Calculated properties

Compound & Symmetry & System & Functional & Result & measured \\
\hline
Fe3Ge & Pm-3m & - & r²SCAN & cell parameter a 3.664 Å; crystallographic density D_x 8.109 g/cc; average distance from each atom to its closest neighbor 2.591 Å; mean nearest-neighbour (NN) distance of germanium for a coordination number of 12 2.591 Å & a = 3.66 Å (cubic L1_2 (ε1)) \\
8H-SiC & - & indium substituting for silicon (site 3 of 4), 3.12% In substitution & r²SCAN & cell parameter a 3.091 Å; c-axis length 20.29 Å; average distance from the impurity site to the 4 nearest atoms 2.118 Å; change in cell volume per atom 1.569 % & - \\
Cu3Ag & C2/m & - & r²SCAN & cell parameter a 8.703 Å; length of lattice vector b 2.673 Å; c-axis length 4.569 Å; β (conventional cell) 101.4 ° & - \\
ordered PbZr0.5Ti0.5O3 & Pmm2 & fluorine substituting for oxygen (next to 2 Ti), 8.33% F substitution & r²SCAN & cell parameter a 4.242 Å; length of lattice vector b 8.033 Å; c-axis length 4.085 Å; change in cell volume per atom 0.774 % & - \\